Simulation summary

| compound | symmetry | case | theory | result |
|---|---|---|---|---|
| CdCoP₂O₇ | C2 | - | r2SCAN+U | largest site-resolved magnetic moment 2.65 μB; Js 0.00 T; energy gain of the FM state over the most stable alternative spin configuration -2 meV per magnetic atom |
| ZnSc₂O₄ | Fd3̄m | - | r2SCAN+rVV10 | largest eigenvalue of κ_lat (r2SCAN, phonon BTE, T = 300 K) 16.73 W/(m·K) |
| BeSiP₂ | I4̄2d | - | r2SCAN, of the electrons alone, at long wavelengths | index of refraction (n) 2.946; birefringence 0.018 |
| HfRh₃Ge₂ | P6₃/mmc | - | r²SCAN | total magnetic moment per atom 0.00 Bohr magnetons per atom |
| Hf2CS MAX phase | P63/mmc | - | linear response in LDA | highest Stoner factor 0.30 |
| beta-gallium sesquioxide | - | gap: G0W0 | G₀W₀@r2SCAN | calculated Eg^dir (G0W0, no excitonic effects) 4.94 eV |
| Ta₅Se₂ | I4/mmm | - | r2SCAN+rVV10 | formation enthalpy -0.47 eV per atom |
| Ca2TmNbO6 | Imm2 | - | HSE06 | double refraction at 193 nm calculated from HSE06 hybrid-functional bands 0.276; real part of the complex refractive index at 193 nm from HSE06 bands 2.61 |